Simulation summary

orthorhombic antipolar HfO2 (space group No. 61, Pbca) containing aluminum on 6.25% of its cation sites and charge-balancing oxygen vacancies on 1.56% of its O sites, εxx = εyy = +1% referred to the polar phase's (001) plane, this phase's own lowest-energy orientation, one SQS realization, Hf30Al2O63 / LDA (remark: not checked against measurements) / energy relative to the polar o-phase (Pca2_1) film: -3.0 meV per formula unit
monoclinic P21/c HfO2, in-plane cell vectors of the polar phase's (101) plane scaled by -2% biaxial strain, own orientation of lowest energy / r2SCAN (remark: not checked against measurements; the monoclinic phase is strongly distorted) / energy relative to the polar o-phase (Pca2_1) film: 6.2 meV per formula unit
polar Pca2₁ Hf0.5Zr0.5O2 containing Y on 6.25% of cation sites together with compensating O-site vacancies on 1.56% of O sites, εxx = εyy = +2% referred to the polar phase's (111) plane, this phase's own lowest-energy orientation, one SQS realization, Hf15Zr15Y2O63 / PBEsol (remark: not checked against measurements) / energy relative to the polar o-phase (Pca2_1) film: 0.0 meV per formula unit
polar Pca2₁ HfO2 containing Ca on 3.12% of cation sites together with compensating O-site vacancies on 1.56% of O sites, εxx = εyy = -1% referred to the polar phase's (111) plane, this phase's own lowest-energy orientation, one SQS realization, Hf31CaO63 / r2SCAN+rVV10 (remark: not checked against measurements) / energy relative to the polar o-phase (Pca2_1) film: 0.0 meV per formula unit
polar orthorhombic (Pca21) ZrO2 with Ba on 3.12% of the cation sites and compensating vacancies on 1.56% of the O sites, clamped to the polar phase's (001) plane at -2% biaxial strain, in its own lowest orientation, one quasi-random Zr31BaO63 cell / r2SCAN (remark: not checked against measurements) / energy relative to the polar o-phase (Pca2_1) film: -21.0 meV per formula unit
Pbcn-phase HfO2 with Si substituting 6.25% of the cations, εxx = εyy = +1% referred to the polar phase's (111) plane, this phase's own lowest-energy orientation, one SQS realization, Hf30Si2O64 / HSE06 on r2SCAN+rVV10 geometries (remark: not checked against measurements) / energy relative to the polar o-phase (Pca2_1) film: -8.1 meV per formula unit
antipolar o-Hf0.5Zr0.5O2 (Pbca), εxx = εyy = -1% referred to the polar phase's (111) plane, this phase's own lowest-energy orientation, one SQS realization, Hf16Zr16O64 / PBEsol (remark: not checked against measurements) / energy relative to the polar o-phase (Pca2_1) film: -16.7 meV per formula unit
antipolar orthorhombic (Pbca) ZrO2 with Y on 6.25% of the cation sites and compensating vacancies on 1.56% of the O sites, clamped to the polar phase's (111) plane at -2% biaxial strain, in its own lowest orientation, one quasi-random Zr30Y2O63 cell / r2SCAN+rVV10 (remark: not checked against measurements) / energy relative to the polar o-phase (Pca2_1) film: -10.2 meV per formula unit
ZrO2 in the tetragonal P42/nmc structure with Sc replacing 6.25% of the cations, charge-balanced by vacancies on 1.56% of the O sites, εxx = εyy = 0% referred to the polar phase's (111) plane, this phase's own lowest-energy orientation, one SQS realization, Zr30Sc2O63 / HSE06 on r2SCAN+rVV10 geometries (remark: the same calculation in r2SCAN+rVV10 missed its lab check) / energy relative to the polar o-phase (Pca2_1) film: 18.3 meV per formula unit
Ce:HfO2 in the antipolar Pbca phase, 6.25 cation% Ce, εxx = εyy = -3% referred to the polar phase's (111) plane, this phase's own lowest-energy orientation, one SQS realization, Hf30Ce2O64 / LDA (remark: not checked against measurements) / energy relative to the polar o-phase (Pca2_1) film: -14.8 meV per formula unit
Ti:ZrO2 in the antipolar Pbca phase, 6.25 cation% Ti, εxx = εyy = +2% referred to the polar phase's (001) plane, this phase's own lowest-energy orientation, one SQS realization, Zr30Ti2O64 / LDA (remark: not checked against measurements) / energy relative to the polar o-phase (Pca2_1) film: -15.6 meV per formula unit
antipolar orthorhombic (Pbca) Hf0.5Zr0.5O2 with Ti on 6.25% of the cation sites, clamped to the polar phase's (111) plane at -2% biaxial strain, in its own lowest orientation, one quasi-random Hf15Zr15Ti2O64 cell / PBEsol (remark: not checked against measurements) / energy relative to the polar o-phase (Pca2_1) film: -20.0 meV per formula unit
vacancy-compensated La-doped Hf0.5Zr0.5O2 (monoclinic, P21/c) with 6.25% La on cation sites and 1.56% vacancies on O sites, εxx = εyy = +1% referred to the polar phase's (111) plane, this phase's own lowest-energy orientation, one SQS realization, Hf15Zr15La2O63 / r2SCAN (remark: not checked against measurements) / energy relative to the polar o-phase (Pca2_1) film: 29.6 meV per formula unit
ZrO2 in the tetragonal P42/nmc structure with Gd replacing 6.25% of the cations, charge-balanced by vacancies on 1.56% of the O sites, εxx = εyy = +1% referred to the polar phase's (001) plane, this phase's own lowest-energy orientation, one SQS realization, Zr30Gd2O63 / LDA (remark: the same calculation in r2SCAN+rVV10 missed its lab check) / energy relative to the polar o-phase (Pca2_1) film: 6.2 meV per formula unit